Calculated properties

## Ba3Fe2O9Pb in P-3m1, trigonal
hybrid DFT (HSE06) results
remark: not the ground state
calculated energy band gap: 0.00 eV

## Co4NiTa in F-43m, cubic
DFT (r2SCAN) results
density of electronic states g(E) within roughly 0.2 eV on either side of the Fermi level: 1.178 states/eV per atom
spin polarization near the Fermi level: -59.50 %
highest spin moment of any atom: 1.746 μ_B

## Mg5S3Te2 in Imm2, orthorhombic
revTPSS results
hole effective mass (harmonic mean over directions): 0.590 m_0

## Al3As5BIn in R3m, rhombohedral
PBE0 results
calculated direct band gap: 0.889 eV